{"compound": "orthorhombic tridymite (SiO2)", "space_group": "C2221", "method": "r²SCAN", "electron effective mass [m0]": 0.55, "observed": "SiO2 (amorphous): electron mass = 0.5 m_e (film, tunnelling effective mass, thermally grown thin oxide, Fowler-Nordheim tunnelling)"}
{"compound": "WTi4", "space_group": "C2/m", "method": "EAM (force field)", "lowest Γ-point phonon frequency excluding acoustic modes (imaginary reported as negative) [cm^-1]": 94.78}
{"compound": "Fe2CoNiGe8", "space_group": "Immm", "system": "-1.6% (010) biaxial strain", "method": "GGA-PBEsol", "density of states within about 0.4 eV of the Fermi energy [states/eV per atom]": 0.405, "spin polarisation in the vicinity of the Fermi level [%]": 16.24, "maximum site-projected spin moment [μB]": 0.549, "E_strained − E_unstrained [meV per atom]": 8.665, "mean in-plane normal stress in the tension-positive convention [GPa]": -5.391}
{"compound": "Sr2CuAuIn4", "space_group": "Amm2", "method": "MACE-MPA-0 (machine-learned potential)", "volume per atom [Å^3/atom]": 25.7}
{"compound": "YScO4", "space_group": "Cm", "system": "-0.5% biaxial strain in the (001) plane", "method": "DD-r²SCANH", "calculated band gap E_g [eV]": 6.23}
{"compound": "CBr4", "space_group": "I-42m", "system": "at 3 GPa", "method": "DFT-LDA", "hole eff. mass (directional harmonic avg.) [m0]": 0.844}
{"compound": "VFeIrNi", "space_group": "Pmmm", "method": "MACE-MPA-0 (machine-learned potential)", "ΔE_f [eV atom⁻¹]": -0.32}
{"compound": "C2H12Ga2N2", "space_group": "P2_1/c", "method": "HSE06+D3", "a-axis lattice constant [Å]": 4.967, "unit-cell parameter b [Å]": 7.208, "lattice constant c [Å]": 10.84, "ρ [g/cm^3]": 1.943, "mean distance to the closest neighbouring atom [Å]": 1.228, "angle between the a and c axes of the conventional cell [°]": 116.2}